Computed values

Y2CoCuSn2 (space group #11) by r2SCAN -> formation energy from the elements -0.57 eV/atom
Zr4Pt2C3 (space group #164) by r2SCAN -> formation energy from the elements -0.86 eV/atom
Ca4GeSeS4 (space group #11) by r²SCAN+rVV10 -> formation energy from the elements -2.01 eV/atom
LiRh5In4 (space group C2/m) by PBEsol -> formation energy from the elements -0.43 eV/atom
NaCa3SiS3 (space group #217) by r2SCAN -> formation energy from the elements -1.77 eV/atom
KW3Si6 (space group #129), no spin by r²SCAN+rVV10 -> formation energy from the elements -0.05 eV/atom
TiV2O7 (space group R-3) by r²SCAN+U -> formation energy from the elements -2.61 eV/atom
Pt2Mo-type VNi2 (space group Immm) by r2SCAN -> formation energy from the elements -0.23 eV/atom
La6WO12 (space group #148) by HSE06 -> formation energy from the elements -3.33 eV/atom [lab value: La6WO12 (phase not stated): formation enthalpy = -6412 kJ/mol, or -3.4977 eV/atom]
Mg31Zn8RuO40 (space group #65) by r2SCAN -> formation energy from the elements -2.62 eV/atom
Re5RuN2 (space group #25) by r2SCAN -> formation energy from the elements -0.07 eV/atom
Ru3Ga2Sb5 (space group I-43m) by r²SCAN+rVV10 -> formation energy from the elements -0.26 eV/atom
WMo3N4 (space group #186) by PBEsol -> formation energy from the elements -0.56 eV/atom
Li2SrGeO4 (space group #121) by r2SCAN -> formation energy from the elements -2.43 eV/atom
Bi4InSe7 (space group P-3m1) by rev-vdW-DF2 -> formation energy from the elements -0.38 eV/atom
Bi3GaS6 (space group P21/m) by r²SCAN+rVV10 -> formation energy from the elements -0.47 eV/atom
cubic SrVO3 (space group #221) by r2SCAN -> formation energy from the elements -3.04 eV/atom
Na2Sr10Zn12O22(O2) (space group #1) by r2SCAN -> formation energy from the elements -2.12 eV/atom
LaCu3SeS2 (space group #62) by HSE06+D3 -> formation energy from the elements -1.05 eV/atom
Cd5(OH)S4Cl (space group #11) by HSE06+D3 -> formation energy from the elements -0.87 eV/atom
BiIn15Mo8O48 (space group #35) by HSE06 -> formation energy from the elements -1.65 eV/atom
ScCuSb (space group R3m) by r2SCAN -> formation energy from the elements -0.71 eV/atom
Zr14O3N13 (space group #6) by PBEsol -> formation energy from the elements -2.08 eV/atom
Zr2TeI2 (space group P63/mmc) by optB86b-vdW -> formation energy from the elements -0.93 eV/atom